Simulation summary

formula & space group & system & method & remark & result \\
\hline
polar Pca2₁ phase of Hf0.5Zr0.5O2 with 3.12 cat.% Ge and 3.12 cat.% Ce & - & σ = 0, one Hf15Zr15GeCeO64 SQS supercell, coherent polarization reversal with polar/spacer layer exchange & HSE06 on r2SCAN+rVV10 geometries & not checked against measurements; may be too low, as this method's own top may lie elsewhere; another path to the same state is lower & energy barrier for polarization reversal 30.8 meV per formula unit \\
uncharged 180° domain wall in an SnS-type monolayer of Ge2SSe (Ge and S above, Ge and Se below) & - & started on a row with a lower metal, two walls per 10 cells & r2SCAN+rVV10 & not checked against measurements; the wall may be at a saddle, and functionals differ widely & wall line energy γ_DW (negative values indicate a preference for stripes) 191.53 meV/Å; domain-wall width from the steepest row-to-row gradient 4.0 Å; ratio of the peak polar displacement between domain walls to that of the monodomain layer 1.05 \\
amorphous InGaZnO4 with 6.9 OH per nm² & - & band of the bend of OH bonded to Ga (the lower in wavenumber of 2 such; one mode per cell) at the reacting site after the step O-H* + AlMe3 → O-AlMe2* + CH4, 1.2 nm² cell & GGA-PBEsol & not checked against measurements; one small patch, and a learned potential made the glass; the product may have lower forms & out-of-plane IR intensity per cell 22 km/mol \\
amorphous In-Ga mixed oxide with a molar In-to-Ga ratio of 1:5 & - & Ga atom (bonded to 4 O; 2.40 Å from the defect) at interstitial H (charge +1; as a hydroxyl; nearest metals Ga at 2.4 Å, In at 2.6 Å, Ga at 2.7 Å, Ga at 2.9 Å and Ga at 3.0 Å) & LAK on r2SCAN geometries & such values missed their lab check; a learned potential made the glass & ⁷¹Ga QCC (C_Q) 15.5 MHz \\
RhSi & Pnma & vacancy-assisted K migration, Si sublattice, paired with V_Si, lattice parameters b < a < c & r²SCAN & not checked against measurements; the host rearranges differently round the pair and the lone vacancy & E_b(solute–vacancy), with E_b > 0 for attraction 1.60 eV \\
AlN(10-10) with full NH2 coverage of the surface Al sites and full H coverage of the surface N sites (one per site) & - & reaction N-H* + N-Ta(NH2)4* → (N)2Ta(NH2)3* + NH3 (condensation; following N-H* + TaCl5 → N-TaCl4* + HCl and then N-TaCl4* + NH3 → N-TaCl3(NH2)* + HCl and then N-TaCl3(NH2)* + NH3 → N-TaCl2(NH2)2* + HCl and then N-TaCl2(NH2)2* + NH3 → N-TaCl(NH2)3* + HCl and then N-TaCl(NH2)3* + NH3 → N-Ta(NH2)4* + HCl; the grafted Ta is bonded to one N of the surface), 0.93 nm² supercell & transition-state theory on HSE06-D3(BJ)//r2SCAN+rVV10 & not checked against measurements; a surface group had already gained or lost an atom, unlike in the equation; the products lie above the transition state; the starting fragment isn't quite the equation's & log k (base 10, s⁻¹) relative to an intermediate as the starting state, T = 100 °C 6.6; log k (base 10, s⁻¹) relative to an intermediate as the starting state, T = 200 °C 7.9; log k (base 10, s⁻¹) relative to an intermediate as the starting state, T = 300 °C 8.7; log k (base 10, s⁻¹) relative to an intermediate as the starting state, T = 400 °C 9.4 \\
Cl2 on an a-HfO2 slab with a surface density of 6.7 F per nm² & - & associative (non-dissociative) adsorption at 0.84 nm⁻² & r2SCAN+rVV10 & not checked against measurements; one small patch, and a learned potential made the glass; the surface is metastable, as it has a lower form & E_ads (negative for stable adsorption) -0.67 eV \\
reaction Cu(hfac)(cod)* → Cu(cod)* + hfac* on Al-terminated θ-CuAl2(001) precovered with 3.8 C2H5 per nm² & - & 1.83 nm² cell, cod: 1,5-cyclooctadiene, hfac: hexafluoroacetylacetonate & rev-vdW-DF2 & this method missed its lab check on clean surfaces' barriers; the layer rearranges into a higher form than its reference, and a lower one may exist; an adsorbed state may be short-lived; it may split as it lands & intrinsic activation energy of the surface step, from the adsorbed reactant 0.17 eV \\
beta-Si3N4 & - & complex of Si on the N site and an O substitutional on N, charge -1, spin 1/2, on the N site with 3 Si at a mean 1.74 Å and the N site with 3 Si at a mean 1.74 Å, about C1 symmetry, nucleus: Si with 3 Si at 2.17 to 2.19 Å, part of the defect, 2.54 Å from the atom with the most spin & DD-PBE0 on HSE06 geometries & - & net spin within the atom's Voronoi cell 0.112 electrons \\
nucleophilic cleavage by F⁻ of the Si–N bond in the Si(NH2)3-NH2 cluster model of Si3N4 in aqueous media & - & 1 M etchant, 2 more waters treated explicitly, associative channel & ωB97M-V/SMD//B3LYP-D4 & this method missed its lab check & Gibbs free energy of association of the separated reactants into the reactant complex at 25 °C 29.6 kJ mol⁻¹; G(TS1) − G(separated reactants) for Si–F formation at 25 °C 65.4 kJ mol⁻¹; relative free energy ΔG of the adduct IM1 at 25 °C (separated reactants taken as zero) 45.7 kJ mol⁻¹; free energy of the hydrogen-transfer transition state TS2 with respect to the isolated reactants at 25 °C 47.4 kJ mol⁻¹; Gibbs free energy of the second intermediate (adduct) relative to the separated reactants at 25 °C 37.6 kJ mol⁻¹; Gibbs free energy of TS3 (Si-N bond cleavage) relative to the separated reactants at 25 °C 59.5 kJ mol⁻¹ \\
the aqueous cleavage of the In-O bond of InCl2(H2O)-OIn(OH)2(H2O) (a cluster model of In2O3) by HF with H3O⁺ & - & 3 further explicit waters, etchant at 1 mol/L, its parts already together, a path on which the metal first binds the new group & PBE0-D3(BJ)/SMD//B3LYP-D4 & this method missed its lab check; the metal has fewer neighbors than in many solids, so may react far more easily than its film; the metal may hold too few waters; ωB97M-V's barriers on metals are below measured ones; forms with a further bridge, which can be much lower, were left out & effective activation Gibbs energy at 25 °C (maximum rise above the lowest preceding minimum, reactants included) 36.8 kJ mol⁻¹; per-bond log10 TST rate (rate in s⁻¹) for 1 M preassociated etchant at T = 25 °C 6.3 \\
the reaction SiH2Cl2* → SiHCl2* + H* on Si-terminated IrSi(011) (axes b < a < c) precovered with 7.6 Si per nm² & - & 1.57 nm² cell & harmonic transition-state theory on RPBE//rev-vdW-DF2 & the reactant is unbound in this method, so this means little & log10 of the forward rate constant in s⁻¹ at 200 °C 9.1; log10 of the forward rate constant in s⁻¹ at 300 °C 9.5; log10 of the forward rate constant in s⁻¹ at 400 °C 9.8 \\
ferroelectric LiNbO3 & - & Cd substitutional on Nb & HSE06 & the host's gap is unsure & (+1/-3) transition level above the valence band 1.70 eV; (+1/-3) transition level below the conduction band 3.43 eV \\
amorphous indium gallium zinc oxide with an atomic ratio of In:Ga:Zn = 1:1:4 & - & Ga atom (bonded to 4 O; 3.74 Å from the defect) at an O vacancy holding one H (charge -1; as H on metal; the missing O was bonded to 1 In and 2 Zn; nearest metals Zn at 1.6 Å, Zn at 1.8 Å, In at 1.8 Å, Zn at 2.8 Å and In at 2.9 Å) & HSE06 on r2SCAN geometries & such values missed their lab check; a learned potential made the glass; metals trap two of the electrons, and in HSE06 such forms are almost never as stable as charge +1; the sign means little, as η is near 1 & ⁷¹Ga QCC (C_Q) 13.5 MHz \\
wurtzite ZnS with Mg on 4.17% of the cation sites & - & stress-free, one quasi-random Zn46Mg2S48 cell, uniform polarization reversal through the layered hexagonal structure & HSE06 on r2SCAN+rVV10 geometries & - & computed bandgap energy (at the transition state) 2.6 eV \\
diamond (C) & - & complex of a substitutional O impurity and a substitutional Ge impurity, charge -2, Cs symmetry, atom: the defect's O, with 1 C and 1 Ge as neighbours & r²SCAN & - & on-site force constant along the stiffest axis (all other atoms fixed) 104.9 eV/Å²; intermediate principal value of the onsite force-constant tensor Φ_ii (all other atoms clamped) 28.6 eV/Å²; on-site force constant along the softest direction (all other atoms fixed) 6.17 eV/Å² \\
Ta2N & P-3m1 & unsupported (10-10) film with a thickness of 1.24 nm, made, atomic layers: 14, termination: Ta on both faces, as-cut spacing to next Ta layer: 0.89 Å, temperature: 300 K, transport direction: [1-210] & r²SCAN & not checked against measurements; magnetic here, unlike the bulk, perhaps spuriously; functionals differ widely on its moments & Sharvin conductance per unit width 8.61 G₀/nm; ballistic electrical conductance divided by cross-section area 0.537 ×10¹⁵ S/m²; Sharvin conductance per unit area relative to the bulk value 0.764; (σ/τ)/(σ/τ)_bulk at equal constant τ 0.420; majority-spin fraction of the ballistic conductance 43 % \\
substitutional chlorine impurity (Cl_O) in an amorphous oxide of In and Zn in the atomic ratio 1:3 & - & original O-site coordination: 1 Zn + 3 In at 2.02, 2.11, 2.11 and 2.45 Å, respectively & HSE06 & a learned potential made the glass; not checked against measurements; one site in one model & Fermi level, counted upwards from the conduction band minimum, at which the ion takes two electrons and parts into a neutral O vacancy and a distant ion (charge +1) 0.72 eV \\
CH3CO* dissociation into CH3* and CO* on O-precovered Rh(111) (11.9 O/nm²) & - & supercell area of 1.01 nm² & RPBE//rev-vdW-DF2 & not checked against measurements & ΔE_r (each adsorbed species calculated separately) -0.41 eV \\
polar o-Hf0.75Zr0.25O2 with 6.25% of the cations replaced by Gd and 1.56% of the O sites left vacant as compensation & - & unstressed, one Hf23Zr7Gd2O63 SQS, uniform polarization inversion, polar → tetragonal → reversed polar & LDA & the same calculation in r2SCAN+rVV10 missed its lab check; the tetragonal structure is distorted; real films switch at far lower fields & ideal coercive field from the steepest point of the switching energy profile, forward 11.5 MV/cm; intrinsic coercive field from the maximum slope of the switching path, backward 8.8 MV/cm \\
amorphous Ga-Zn mixed oxide with a molar Ga-to-Zn ratio of 1:1 & - & Zn atom (bonded to 4 O at 1.90 to 2.04 Å) (the lower in coupling of 2 such), sample 8, generated by quenching, no defect introduced & LAK on r2SCAN geometries & such values missed their lab check; a learned potential made the glass & ⁶⁷Zn quadrupole coupling constant (C_Q) -22.2 MHz \\
Ru2Al3 & I4/mmm & Ga substitutional on Al, lowest-energy inequivalent site, rich limits bounded by the elemental phases or spontaneous vacancy formation, competing compounds not considered & PBEsol on r2SCAN geometries & not checked against measurements & Ga impurity formation energy in the Ru-rich limit, referenced to bulk Ga -0.64 eV; Ga impurity formation energy in the Al-rich limit, referenced to bulk Ga 0.48 eV \\
Cp2Ru on the bare (110) surface of GaP & - & associative (non-dissociative) adsorption at 0.80 nm⁻² & HSE06-D3//r2SCAN+rVV10 & the same calculation in r2SCAN+rVV10 missed its lab check & E_ads (negative for stable adsorption) -0.83 eV \\
4H-SiC & P63mc & Ca substitutional on Si, 4H phase, 0 charge state, spin-1 state, on the Si k site, near-Cs symmetry & PBEsol on HSE06 geometries & - & integrated spin density summed over all C sites 1.73 electrons; integrated spin density summed over all Ca sites 0.14 electrons; integrated spin density summed over all Si sites 0.13 electrons \\
B_i (intralayer) in free-standing monolayer 1T-HfS2 & - & - & rev-vdW-DF2 & depends on the cell's size; a carrier spreads over the cell; not checked against measurements & binding energy of the free neutral atom to the sheet (positive if bound) 3.38 eV \\
cubic Y2O3 & Ia-3 & Fe substitutional on Y, Y site with 6 O ligands, mean bond length 2.28 Å, net spin moment 5 μB when the charge is 0 and 4 μB when it is -1 & HISS + one-dimensional multiphonon theory with HSE06 coupling & the host also self-traps holes; other routes probably dominate; depends on where the coupling is taken; such values missed their lab check badly, and real capture can be far faster & direct NMP hole capture cross section, 300 K, charge state -1 7.9e-23 cm² \\
fluorinated α-Al2O3(0001) with 15.3×10¹⁴ F/cm² & - & ligand transfer F* + SiFCl3 → Cl* + SiF2Cl2, which hands Cl to a top Al atom (originally bonded to 3 O and 3 F), 1.37 nm² supercell & ωB97M-V//r2SCAN+rVV10 & not checked against measurements; a surface atom is also pulled from its site; the product has a lower form & energy of reaction between the separated reactants and the separated products 2.65 eV; energy of the desorbed gaseous product relative to its adsorbed state 0.92 eV \\
gaseous CoCp(chd) & - & name: (1,3-cyclohexadiene)(cyclopentadienyl)cobalt & ωB97X-D3(BJ) & - & minimum center–ligand bond length r(Co–C) 1.960 Å; maximum centre-to-ligand Co–C distance 2.116 Å; Cp-Co-chd angle 176 degrees \\
unmodified RuAl (110) surface & - & ordered monolayer of the thiol C18H38S (R-SH → RS* + ½ H2, R = octadecyl), coverage 3.99 molecules nm⁻², 1 per surface cell & BEEF-vdW on rev-vdW-DF2 geometries & this kind of calculation missed its lab check; r2SCAN+rVV10's magnetism here may be an artefact; such changes were mostly too negative & work function shift ΔΦ on coating -1.12 eV \\
amorphous indium gallium zinc oxide with an atomic ratio of In:Ga:Zn = 1:2:1 & - & O atom (bonded to 1 In and 2 Ga; 3.22 Å from the defect) at interstitial H (charge -1; as a hydroxyl; nearest metals Ga at 2.3 Å, Ga at 2.4 Å, In at 2.5 Å, Ga at 2.6 Å and In at 2.9 Å) & HSE06 on r2SCAN geometries & such values missed their lab check; a learned potential made the glass; metals trap two of the electrons, and in HSE06 such forms are almost never as stable as charge +1; includes a lasting rearrangement of the glass & nuclear quadrupole coupling constant C_Q of ¹⁷O 6.22 MHz \\
W2C & P-31m & one F atom captured by the C monovacancy, energetically preferred C site, F adjacent to 6 W and 1 C, includes forming the vacancy, F2 gas as the fluorine source, removed atom going to pure carbon & r²SCAN & not checked against measurements & solution energy without ZPE correction -0.10 eV; ZPE-corrected solution energy -0.09 eV \\
CF2/TaC(100) adsorption system with a bare substrate & - & associative (non-dissociative) adsorption at 0.78 nm⁻² & vdW-DF2 & at best metastable, as a reacted form is lower in r2SCAN+rVV10 & shortest C(adsorbate)-Ta(surface) bond length 2.16 Å \\